Simulation summary

Task: estimate the transition-state theory on optB88-vdW//r2SCAN+rVV10 result for the reaction MoCp2H2 → MoH(C5H5)2* + H* (MoCp2H2 = bis(cyclopentadienyl)dihydridomolybdenum) on amorphous Ta₂O₅ with 4.7 OH per 100 Å² of surface (1.27 nm² cell, gas at 10 Pa) (remark: r2SCAN+rVV10 missed its lab check on sticking probabilities; one patch of a glass that a learned potential made; the product can fall back, so it assumes a further step that takes 1 s; the slab has a lower form; with estimated vibrations).
Answer: log10 of the net rate per site in s⁻¹, ignoring competing reactions (150 °C) -11.0, log10 of the net rate per site in s⁻¹, ignoring competing reactions (250 °C) -9.7, log10 of the net rate per site in s⁻¹, ignoring competing reactions (350 °C) -10.3 and log10 of the net rate per site in s⁻¹, ignoring competing reactions (450 °C) -10.8